Calculated properties

- Ge2 Ir2 Nb1 Ta1 (space group Pm, monoclinic): DFT-r2SCAN Ta 5d electron count per atom (filled states) 3.8, Ta 5d-band center vs. VBM (occupied states) -2.41 eV, Nb 4d electron count per atom (filled states) 4.1, Nb 4d-band center vs. VBM (occupied states) -2.31 eV, Ir 5d electron count per atom (filled states) 7.9, Ir 5d-band center vs. VBM (occupied states) -3.26 eV
- Ca3 Pt8 Sb1 (space group R3m, rhombohedral): DFT-r2SCAN Pt 5d electron count per atom (filled states) 9.1, Pt 5d-band center vs. EF (occupied states) -3.26 eV, Sb 5s electron count per atom (filled states) 1.8, Sb 5s-band center vs. EF (occupied states) -9.47 eV, Sb 5p electron count per atom (filled states) 3.4, Sb 5p-band center vs. EF (occupied states) -3.92 eV
- perovskite HoGaO3: DFT-r2SCAN Ho 5d electron count per atom (filled states) 1.2, Ho 5d-band center vs. VBM (occupied states) -2.38 eV, Ga 4s electron count per atom (filled states) 0.5, Ga 4s-band center vs. VBM (occupied states) -5.53 eV, Ga 4p electron count per atom (filled states) 0.7, Ga 4p-band center vs. VBM (occupied states) -3.31 eV
- C3 Ta2 V2 (space group C2/m, monoclinic): DFT-r2SCAN Ta 5d electron count per atom (filled states) 3.8, V 3d electron count per atom (filled states) 3.8, V 3d-band center vs. EF (occupied states) -2.86 eV, C 2p electron count per atom (filled states) 3.3, C 2p-band center vs. EF (occupied states) -4.83 eV
- N8 Na4 Np3 Ta1 (space group R-3m, rhombohedral): DFT-r2SCAN Np 6d electron count per atom (filled states) 1.8, Np 6d-band center vs. EF (occupied states) -3.99 eV, Np 5f electron count per atom (filled states) 3.8, Np 5f-band center vs. EF (occupied states) -1.76 eV, Ta 5d electron count per atom (filled states) 2.6, Ta 5d-band center vs. EF (occupied states) -4.17 eV
- Au2ZrTe3 (space group C2/m): r2SCAN+rVV10 Te 5p electron count per atom (filled states) 4.4, Te 5p-band center vs. VBM (occupied states) -3.17 eV
- Ba3 K1 O6 Ta1 (space group R-3c, rhombohedral): DFT-r2SCAN K 3p electron count per atom (filled states) 6.0, K 3p-band center vs. VBM (occupied states) -11.97 eV, Ba 5p electron count per atom (filled states) 5.9, Ba 5p-band center vs. VBM (occupied states) -10.66 eV, Ta 5d electron count per atom (filled states) 2.4, Ta 5d-band center vs. VBM (occupied states) -2.69 eV
- Fe1 Si3 Tm3 (space group C2/m, monoclinic): DFT-r2SCAN Tm 5d electron count per atom (filled states) 2.2, Tm 5d-band center vs. EF (occupied states) -2.32 eV, Fe 3d electron count per atom (filled states) 6.8, Fe 3d-band center vs. EF (occupied states) -2.27 eV, Si 3p electron count per atom (filled states) 3.0, Si 3p-band center vs. EF (occupied states) -2.94 eV
- KHg(CN)2Cl·H2O (space group Pnma): r2SCAN+rVV10 K 3p electron count per atom (filled states) 6.0, K 3p-band center vs. VBM (occupied states) -11.68 eV, Hg 5d electron count per atom (filled states) 9.8, Hg 5d-band center vs. VBM (occupied states) -6.07 eV, C 2p electron count per atom (filled states) 2.6, C 2p-band center vs. VBM (occupied states) -3.86 eV
- Ce1 Ho2 K2 S6 (space group C2/m, monoclinic): r2SCAN+rVV10 S 3p electron count per atom (filled states) 4.8, S 3p-band center vs. VBM (occupied states) -1.23 eV
- Mg3ZrAu4 (space group P4/mmm): DFT-r2SCAN Zr 4d electron count per atom (filled states) 3.2, Zr 4d-band center vs. EF (occupied states) -2.32 eV, Au 5d electron count per atom (filled states) 9.7, Au 5d-band center vs. EF (occupied states) -5.08 eV
- La2(CN2)NI (space group Cmmm): DFT-r2SCAN N 2p electron count per atom (filled states) 3.9, N 2p-band center vs. VBM (occupied states) -2.88 eV, I 5p electron count per atom (filled states) 5.3, I 5p-band center vs. VBM (occupied states) -2.75 eV
- C10H12Cl4CoN2 (space group P-1, triclinic): r2SCAN+rVV10 N 2p electron count per atom (filled states) 2.8, N 2p-band center vs. VBM (occupied states) -7.27 eV, H 1s electron count per atom (filled states) 0.6, H 1s-band center vs. VBM (occupied states) -6.97 eV, Co 3d electron count per atom (filled states) 7.3, Co 3d-band center vs. VBM (occupied states) -2.09 eV
- Fe2 Ni1 O8 P2 (space group P2_1, monoclinic): r2SCAN+U Ni 3d electron count per atom (filled states) 8.2, Ni 3d-band center vs. VBM (occupied states) -3.87 eV, Fe 3d electron count per atom (filled states) 6.2, Fe 3d-band center vs. VBM (occupied states) -3.29 eV, P 3p electron count per atom (filled states) 1.0, P 3p-band center vs. VBM (occupied states) -6.94 eV
- Ba2 In1 Pd4 Zn3 (space group P-4m2, tetragonal): DFT-r2SCAN In 5s electron count per atom (filled states) 1.5, In 5s-band center vs. EF (occupied states) -5.43 eV, In 5p electron count per atom (filled states) 2.4, In 5p-band center vs. EF (occupied states) -2.77 eV
- As2 C1 Ti4 (space group Pbam, orthorhombic): DFT-r2SCAN As 4p electron count per atom (filled states) 3.9, As 4p-band center vs. EF (occupied states) -3.79 eV